Calculated properties

formula; case; method; remark; infrared intensity (per cell, field normal to the surface) [km/mol]
a-SiO₂ terminated by OH at an areal density of 4.1 nm⁻²; "band of the symmetric Si-O stretch of OH bonded to Si (mixed with the Si-O stretch of OH bonded to Si; bend of OH bonded to Si; one mode per cell) at the reacting site before the step O-H* + SiMe3Cl → O-SiMe3* + HCl, slab model with a cell area of 1.5 nm²"; r2SCAN+rVV10; "not checked against measurements; one small patch, and a learned potential made the glass"; 0.0